DFT results

* amorphous Y2Si2O7, reaction Si-O + NH3 → Si-NH2 + H-O of one molecule with one Si-O bond, at one 1.64 Å bond picked as typical, with the attacked Si bonded to 4 O, and the leaving O to 1 Si and 2 Y at angles of 121° and 128° to the bond, at the transition state: r²SCAN+rVV10 (remark: a learned potential made the glass; other bonds change too; the highest of 4 saddles; the H passes by way of another atom; a higher saddle may lie on the way) Bader atomic charge Q of the attacked silicon centre 3.15 e, partial charge (Bader) on the leaving O -1.40 e, net Bader charge on the reacting molecule's N -1.63 e, Bader charge on the transferred H atom 0.64 e